Simulation summary

Crystal; Symmetry; System; Method; Remark; Result
Al26Ti6O43; R-3; -; DFT (r2SCAN); -; "shear modulus G 146 GPa; Young's modulus E 365 GPa"
P1 Ti3; No. 62; (121) surface plane; DFT (PBEsol); -; vacuum work function 4.0 eV
hexagonal Ti₂GaC (0001)/hexagonal AlN (101̄0) stack, lattice match 4; -; -; r²SCAN+rVV10; this method failed a lab check: work of separation; W_sep 3.03 J/m2
cubic TiN (100) on tetragonal ZnSb₂O₆ (100); -; -; r²SCAN+rVV10 with HSE06 band edges; this method failed a lab check: a barrier's change between two metals on one substrate; "Φ_Bn -0.369 eV; Φ_Bp 3.18 eV"
monolayer MoTe₂ contacted by Pt (110); -; -; r²SCAN+rVV10; -; "unrelaxed W_sep 1.75 J/m2; equilibrium interlayer distance d_eq 2.33 Å; contact work function 5.41 eV; shift of the vacuum level caused by the 2D overlayer -0.966 eV"
Pbcn MgNb2O6(100) on Cmcm Ta3N5(001), fit 2; -; -; r²SCAN+rVV10 with HSE06 band edges; -; "ΔE_v (MgNb₂O₆ relative to Ta₃N₅) -2.84 eV; ΔE_c (MgNb₂O₆ relative to Ta₃N₅) 0.106 eV"
WS2 on Mo0.75W0.25Se2; -; -; r²SCAN+rVV10 with HSE06 band edges; -; ΔE_c (WS₂ relative to Mo₀.₇₅W₀.₂₅Se₂) -0.0434 eV
monoclinic HfO₂ (111̄)/tetragonal BaS₃ (100) stack; -; -; r²SCAN+rVV10; -; "W_sep 0.720 J/m2; shortest interatomic distance across the interface 2.62 Å; interfacial dipole -0.243 eV"
cubic RuAl (111)/orthorhombic Cu₂HgSiS₄ (010) stack; -; -; r²SCAN+rVV10; -; "shortest interatomic distance across the interface 2.22 Å; interfacial dipole -0.0325 eV"
Hf4 In3 O12; No. 146; -; DFT (PBEsol); -; B_0 188 GPa
Fm-3m VN(100) on Pm-3m ScPt3(100); -; -; r²SCAN+rVV10; -; "W_sep 2.83 J/m2; shortest interatomic distance across the interface 2.09 Å; Φ(VN) − Φ(ScPt₃) -0.851 eV"
cubic MgAg (100)/cubic ZrN (100) stack; -; -; r²SCAN+rVV10; -; "W_sep 2.15 J/m2; shortest interatomic distance across the interface 2.18 Å; Φ(MgAg) − Φ(ZrN) 1.31 eV"
Fm-3m KBr(100) on Pnma Ba3GeO(010); -; -; r²SCAN+rVV10 with HSE06 band edges; -; "ΔE_v (KBr relative to Ba₃GeO) -4.59 eV; ΔE_c (KBr relative to Ba₃GeO) 0.347 eV"
hexagonal ZnO (112̄0) grown on tetragonal SnO (001); -; -; r²SCAN+rVV10 with HSE06 band edges; -; "ΔE_v (ZnO relative to SnO) -1.64 eV; ΔE_c (ZnO relative to SnO) 0.639 eV"
Fm-3m RbCl(100) on Pnma Rb2ZnCl4(001); -; -; r²SCAN+rVV10; -; "W_sep 0.218 J/m2; shortest interatomic distance across the interface 3.17 Å; interfacial dipole -0.0757 eV"
GaN with a Be₂Y₂O₅ overlayer; -; -; r²SCAN with hybrid band edges; "a learned potential made the glass; this method failed a lab check: barrier for electrons"; conduction band offset (Be₂Y₂O₅ minus GaN) 1.94 eV